First-principles data

At the r2SCAN+rVV10 level, KBaPSe4 in Pnma shows a 3p-projected electron count per K site in the occupied bands of 6.0, a K 3p-band center vs. VBM (occupied states) of -13.74 eV, a 5p-projected electron count per Ba site in the occupied bands of 6.0, a Ba 5p-band center vs. VBM (occupied states) of -12.49 eV, a 3p-projected electron count per P site in the occupied bands of 3.0 and a 4p-projected electron count per Se site in the occupied bands of 4.8.
According to DFT (r2SCAN), PdPtAl2 in P21 has a wavelength of the dip in reflectivity of 520 nm and a reflectance at the local minimum of the reflection spectrum of 42 %.
According to DFT (r2SCAN), Sc2Zn3In3 in Pm has a plasma energy ħω_p of 4.49 eV, an RMS Fermi velocity of 6.77 ×10⁵ m/s, an interconnect figure of merit ρλ of 17.4 ×10⁻¹⁶ Ω m², a minimum plasma frequency of 4.26 eV, a highest plasma frequency ω_p in any direction of 4.69 eV and a ρλ along the most favorable axis of 17.0 ×10⁻¹⁶ Ω m².
According to hybrid DFT (HSE06), BaAg2CrSe4 in I222 has a theoretical E_gap of 0.00 eV.
At the DFT (r2SCAN) level, Sc6AgGa5 in Cmmm shows an average volume per atom of 18.9 Å3/atom.
At the DFT (r2SCAN) level, La8Ge5P in I-4 shows a g(E_F) of 0.78 per eV per atom.
At the DFT (r2SCAN) level, YCu6Al6 in Immm shows an imaginary part of the dielectric constant due to interband transitions at 0.5 eV of 65, an imaginary part of the dielectric constant due to interband transitions at 0.75 eV of 38, an imaginary part of the dielectric constant due to interband transitions at 1 eV of 25, an imaginary part of the dielectric constant due to interband transitions at 1.25 eV of 29, an imaginary part of the dielectric constant due to interband transitions at 1.5 eV of 24 and an imaginary part of the dielectric constant due to interband transitions at 2 eV of 20.
According to hybrid DFT (HSE06), V12O29 in P-1 has a size of the largest magnetic moment inside any vanadium atomic sphere of 0.69 Bohr magnetons and a size of the largest magnetic moment inside any oxygen atomic sphere of 0.11 Bohr magnetons.
At the DFT (r2SCAN) level, Ag2In8Sn3 in C2/m shows a 5s-projected electron count per Sn site in the occupied bands of 1.5, a tin 5s band centre (filled states only, Fermi level at zero) of -6.76 eV, a 5p-projected electron count per Sn site in the occupied bands of 2.4 and a tin 5p band centre (filled states only, Fermi level at zero) of -2.98 eV.
According to DFT (r2SCAN), LaZrFe2Ge2C in Cm has a largest magnetic moment from the spin density integrated over an atomic sphere of 2.43 Bohr magnetons.
At the r2SCAN+U level, MgNi2IrO6 in R3 shows an E_above_hull of 37 meV atom⁻¹, a ρ of 7.01 g/cc and a formation energy E_f calculated with spin–orbit coupling (SOC) of -1.440 eV/atom.
At the DFT (r2SCAN) level, Pd4PtZn5 in P4/mmm shows an imaginary part of the dielectric constant due to interband transitions at 0.5 eV of 19, an imaginary part of the dielectric constant due to interband transitions at 0.75 eV of 12, an imaginary part of the dielectric constant due to interband transitions at 1 eV of 13, an imaginary part of the dielectric constant due to interband transitions at 1.25 eV of 13, an imaginary part of the dielectric constant due to interband transitions at 1.5 eV of 11 and an imaginary part of the dielectric constant due to interband transitions at 2 eV of 11.
At the DFT (r2SCAN) level, Hf12TiN7 in R-3 shows a 5d-projected electron count per Hf site in the occupied bands of 2.7, a hafnium 5d band centre (filled states only, Fermi level at zero) of -2.55 eV, a 3d-projected electron count per Ti site in the occupied bands of 2.5, a titanium 3d band centre (filled states only, Fermi level at zero) of -3.46 eV, a 2p-projected electron count per N site in the occupied bands of 4.1 and a nitrogen 2p band centre (filled states only, Fermi level at zero) of -5.51 eV.
At the DFT (r2SCAN) level, AlP3 in R-3m shows a rigidity modulus of 41.5 GPa, a modulus of elasticity of 105 GPa, a Poisson coefficient of 0.27, a ρ of 2.91 g/cc, a bulk modulus of 71.5 GPa and a Ranganathan–Ostoja-Starzewski anisotropy index of 1.2.
At the DFT (r2SCAN) level, PdZn2Al in P4/mmm shows an average volume per atom of 14.1 Å3/atom.
According to DFT (r2SCAN), Hf2Ta2Ir in I4/mmm has a 450 nm reflectance of 52 %, a 550 nm reflectance of 52 %, a 633 nm reflectance of 55 % and a 650 nm reflectance of 54 %.